First-principles data

With HISS, we obtain for an interstitial O atom near the interface of Al$_2$SiO$_5$ with GaN(0001) (1.3 Å into the GaN from interface 2, the N face, (000-1), of GaN against Al2SiO5, bonded to 4 Ga at charge +2, bonded to 3 Ga at charge -2) (remark: one site in one model; a metastable level in HSE06; the same calculation in HSE06 missed its lab check) an ε(+1/0) − E$_{VBM}$, GaN of 1.50 eV.

Calculations on substitutional Mn on the B site ($\mathrm{Mn_{B}}$) in TiB$_2$ (P6/mmm, #191) with PBEsol on r2SCAN geometries yield a magnetic moment on the Mn atom of 1.17 Bohr magnetons.